Calculated properties

| formula | symmetry | theory | theoretical band gap E_g [eV] |
|---|---|---|---|
| Y₄Zr₃O₁₂ (yttrium zirconium oxide) | No. 2 | r2SCANh | 5.6 |